First-principles data

Compound	Symmetry	Theory	Remark	Net moment [μB/atom]
Mn2 O6 Re1	P-31m, #162	r2SCAN meta-GGA	-	0.00
beryllia	P4_2/mnm, #136	GGA-PBE	-	0.00
F4 Ho1 Tl1	Cmcm, #63	r2SCAN meta-GGA	4f moments left out	0.00
Sc2IrAg	Fm-3m	GGA-PBE	-	0.00